| crystal | symmetry | theory | volume [A^3/atom] |
|---|---|---|---|
| YTi$_{3}$ | No. 194 | optB88-vdW | 20.4 |
| Mg3ZnSi4As8 | P1 | PET-MAD-S 1.6 (machine-learned potential) | 23.1 |
| Sr2Ni2SiGe5 | Amm2 | r2SCAN | 18.7 |
| Sc$_{2}$RuCd$_{2}$ | No. 139 | PET-OMat-S (machine-learned potential) | 20.2 |